Computed values

We ran r2SCAN+U, with PBEsol+U's ε∞ on AlW3O8 (P-1) and found that its static εr is 17.2.